Simulation summary

vitreous CaMgSi$_{2}$O$_{6}$, reaction Mg-O + NH3 → Mg-NH2 + H-O of one molecule with one Mg-O bond, at one 2.19 Å bond picked as typical, with the attacked Mg bonded to 6 O, and the leaving O to 1 Si, 2 Mg and 1 Ca at angles of 93°, 113° and 138° to the bond, with the molecule beside it, before it reacts
functional: r2SCAN+rVV10
remark: a learned potential made the glass; other bonds change too
r(Mg_attacked–O_leaving): 2.11 angstrom
Mg···N separation of the attacked centre and the guest molecule's N: 3.13 angstrom
distance of the transferred hydrogen atom from the molecule's nitrogen atom: 1.02 angstrom
O(leaving)–H(transferred) distance: 4.19 angstrom